Computed values

Formula, Symmetry, Case, Theory, Average distance between Sr and its 10 nearest neighbours [Å]
BaSrO4, Pmmn, 2 + 2 superlattice, DFT (r2SCAN), 2.630